Calculated properties

[rSCAN] monoclinic Cs2NaInCl4 [P2/m]: theoretical band gap = 3.1 eV